r2SCAN+rVV10//rev-vdW-DF2 predicts that the reaction CH3NH* → CH3N* + H* on Al-terminated RuAl(100) (remark: the same calculation in rev-vdW-DF2 missed its lab check) has a transition-state energy relative to the adsorbed reactant of 1.48 eV. LAK + Landauer transport gives Al-doped Σ5 (210)[001] symmetric tilt grain boundary in fcc Rh (substitutional at Rh site, 6.19 solute atoms/nm²) (remark: the same calculation in r2SCAN missed its lab check on pure metals' clean boundaries; may not be converged) an excess specific resistance relative to the clean boundary of 0.453 fΩ m², a specific resistance of 0.755 fΩ m², a mean electron reflectance of 64.2 % and an area-normalized Landauer conductance of 0.8500 ×10¹⁵ S/m². DFT-PBEsol gives cubic LiRhIn2 (space group Fm-3m) an a of 6.4255 Å. HSE06 on r2SCAN geometries predicts that ZnO (hexagonal, P63mc) with 2.78% Sc occupancy on the Zn site (1.2×10²¹ cm⁻³) (periodic neutral impurities, r2SCAN lattice of the undoped host, spin-orbit coupling neglected) (remark: not checked against measurements) has a ratio of free-electron concentration to dopant concentration of 1 and a calculated band gap Eg of the undoped host of 2.514 eV. DFT (LDA) gives rutile TiO2 ((101) film at -1% biaxial strain, space group P21/c, the ideal rutile cell's axes) (remark: the same calculation in PBEsol on the r2SCAN+rVV10 structure missed its lab check) a clamped-ion permittivity ε∞,a of 7.52, an ε∞ (E ∥ b) of 7.48 and an ε∞ along c of 8.81. DFT-PBEsol gives a stack of monoclinic HfO2(010) between Pt(111) electrodes (interface #1) (remark: one small model of the interface; the same calculation in HSE06 failed its lab check on electron barriers) a hole barrier height from the Fermi level to the oxide VBM of 2.05 eV. r2SCAN on r2SCAN+rVV10 geometries gives wurtzite AlN with a nitrogen vacancy at a 180° domain wall on the (10-10) plane (IDB* zigzag wall, q = +3, 185 Å² of wall per defect, wall kept planar as it moves) (remark: not checked against measurements; the path didn't fully converge; uncorrected for its images' field, which can attract the wall) an activation energy for the domain wall to step through the defect (easier direction) of 4.213 eV, an activation energy of the single wall step that crosses the defect, taken in the harder direction of 5.228 eV, a highest overall energy barrier for domain-wall motion past the defect in the easier direction of 6.526 eV and an overall activation energy for the domain wall to cross the defect, harder direction of 6.526 eV. DFT (r2SCAN) predicts that the intrinsic-type stacking fault on the (111) plane of cubic CdTe (space group F-43m) has a fault energy per unit area of 9.3 mJ/m² and an unrelaxed fault energy of 9.4 mJ/m². ωB97M-V//ωB97X-D3(BJ) predicts that the gas-phase dissociation InHI2⁺ → InHI⁺ + I (remark: not checked against measurements) has a dissociation energy at 0 K of 0.70 eV. DFT (r2SCAN) predicts that molybdenum in place of an copper atom in amorphous Cu50Ta50 (arithmetic mean over sites) (remark: this method missed its lab check; a learned potential made the glass; only 1 site gave a value; sites were chosen for an easy hop of the host's atom) has a difference in vacancy-mediated diffusion activation energy from Cu self-diffusion, taken as barrier difference less vacancy binding energy of 0.07 eV. r2SCAN-D4/SMD//B3LYP-D4 predicts that Si–N bond cleavage by F⁻ in the silicon nitride cluster model Si(NH2)2F-NH2 in aqueous solution (3 additional explicit H₂O, etchant at 1 mol L⁻¹, alternative pathway (associative) rather than the lowest found) (remark: this method missed its lab check; ωB97M-V's Si-N barriers are far below those from measured etch rates) has an activation free energy at 25 °C (largest rise from the reactants or any earlier minimum) of 83.0 kJ mol⁻¹. ωB97X-D3(BJ) predicts that gaseous Si(OH)(OtBu)2⁺ (singlet, cation of: bis(tert-butoxo)(hydroxo)silicon) has a Si partial atomic charge (Hirshfeld) of 0.79 e, a Hirshfeld charge on the OH ligand of -0.01 e and a Hirshfeld charge on each tert-butoxo ligand of 0.11 e. RPBE//r2SCAN+rVV10 predicts that the reaction N (adatom) + Si (top layer) → N (top layer) + Si (adatom) (incorporation of an adatom) on clean Si(001)-2×1 with −1.5% in-plane biaxial strain (lateral cell area of 2.29 nm²) (remark: not checked against measurements) has a ΔE of incorporation (negative = energetically favorable) of -0.61 eV. optB88-vdW//rev-vdW-DF2 predicts that the surface reaction CH3CH2C(O)CCHCHCH(ads) + O(ads) → CH3CH2C(O)CCHCHC(ads) + OH(ads) on Co(0001) (remark: not checked against measurements) has a reaction energy at infinite separation of the adsorbed species of 0.21 eV. r2SCAN + T-matrix and Boltzmann transport predicts that substitutional Se (Se_Ge) in diamond-cubic Ge (space group Fd-3m) (defect charge +1, spin moment 1 μB, 1×10²⁰ defects per cm³, phonon-electron scattering not included) (remark: this method missed its lab check on dopants that give free carriers; leaves out scattering by the defect's spin or reorientation; sensitive to a small gap between the defect's levels) has a κph at room temperature for a 20 nm phonon-boundary scattering length of 6.94 W/(m·K), a κph at room temperature for a 100 nm phonon-boundary scattering length of 13.0 W/(m·K) and a κph at room temperature for a 1000 nm phonon-boundary scattering length of 21.0 W/(m·K). scalar-relativistic MP2 predicts that the Be–Ti pair (neutral atoms, isolated) (pair energy minus the sum of the isolated-atom energies, lowest state found) (remark: not checked against measurements) has an energy relative to the separated atoms at R = 0.7 Å of 89.62 eV, an energy relative to the separated atoms at R = 0.8 Å of 53.93 eV, an energy relative to the separated atoms at R = 0.9 Å of 32.28 eV, an energy relative to the separated atoms at R = 1 Å of 19.60 eV, an energy relative to the separated atoms at R = 1.1 Å of 12.30 eV and an energy relative to the separated atoms at R = 1.2 Å of 8.091 eV.